Calculated properties

Q: What does DFT-PBEsol give for Ag6SbAsO8 (space group P23, cubic)?
A: The mean atomic volume is 15 Å3/atom.

Q: What does DFT-PBEsol give for LaIn2BiTe4 (space group P2/m)?
A: The lowest zone-center optical phonon frequency (negative if imaginary) is 21.15 cm-1.

Task: estimate the r2SCAN+D3(BJ) result for SnVS3Se (space group P3m1, trigonal).
Answer: lowest zone-center optical phonon frequency (negative if imaginary) -41.75 cm-1

Q: What does r2SCAN+SOC give for ZnPt2In (space group Pmm2, orthorhombic) ((010) in-plane biaxial strain of +1%)?
A: The mean atomic volume is 16 Å3/atom.

Task: estimate the DFT-HSE06 result for Pb3Sn3S2Se4 (space group P-3m1, trigonal) (remark: doubtful: it includes the strain energy of another functional's geometry).
Answer: formation energy from the elements -0.5 eV per atom

Task: estimate the B3LYP result for B8 barium oxide (uniaxial strain ε = +2.4% along [1-100]).
Answer: lowest zone-center optical phonon frequency (negative if imaginary) 72.08 cm-1

Task: estimate the M05 result for Ca2Bi2O7 (space group C2/m).
Answer: calculated E_gap 3.6 eV

Q: What does DFT (LDA) give for BiSbSeTe2 (space group R-3m, rhombohedral)?
A: The mean atomic volume is 30 Å3/atom.

Task: estimate the DFT-PBEsol result for Ga4AlAs5 (space group Imm2, orthorhombic).
Answer: calculated E_gap 0.7 eV
As measured, Al0.2Ga0.8As (alloy, F-43m) has a band gap of 1.76 eV (film, low temperature, -400 mV bias, photocurrent onset).

Q: What does HLE17 give for ZrRhSi (space group Pnma, orthorhombic)?
A: The electronic DOS in a window of about ±0.4 eV centered on the Fermi energy is 0.734 states/eV per atom.

Q: What does DFT-PBEsol give for Mg2CdZnO4 (space group P-4m2, tetragonal) (uniaxial strain ε = -1% along [001])?
A: The lowest zone-center optical phonon frequency (negative if imaginary) is 77.42 cm-1, the mean clamped-ion dielectric constant is 4.190 and the long-wavelength refractive index n∞ averaged over polarisation directions is 2.047.

Task: estimate the mBJ result for Ti3Pt3Ge2Si (space group I-4m2, tetragonal).
Answer: orientationally averaged effective hole mass (harmonic average) 0.704 m_0

Task: estimate the DFT-PBEsol result for MgPbHg2S4 (space group Cm, monoclinic) (remark: without LO-TO splitting).
Answer: maximum zone-center phonon frequency (no LO-TO splitting) 362 cm-1

Task: estimate the DFT-r2SCAN result for Ti2Li (space group I4/mmm, tetragonal).
Answer: density 3.077 g/cm³, nearest-neighbor distance averaged over all atoms 2.756 Å, a 2.781 Å, unit-cell parameter c 14.33 Å and average nearest-neighbor distance at the 12-coordinate Li site 3.114 Å

Q: What does WC give for TiZr2Ru (space group I4/mmm, tetragonal) (remark: doubtful: it includes the strain energy of another functional's geometry)?
A: The formation energy from the elements is -0.3 eV per atom.

Task: estimate the DFT-HSE06 result for KNaCu2Se2 (space group P-3m1, trigonal).
Answer: density 4.290 g/cm³, nearest-neighbor distance averaged over all atoms 2.694 Å and avg. distance from Se to its 3 NNs 2.408 Å